Calculated properties

NiPd2Zn5 [#139] was studied in r²SCAN, where its avg. Bader charge (Ni) equals -0.28 e, its avg. Bader charge (Pd) equals -0.52 e and its avg. Bader charge (Zn) equals 0.27 e.

Within r²SCAN, LaMgRh2Si2 [P-3m1] is found to have an avg. Bader charge (La) of 1.55 e, an avg. Bader charge (Mg) of 1.61 e, an avg. Bader charge (Rh) of -1.37 e and an avg. Bader charge (Si) of -0.21 e.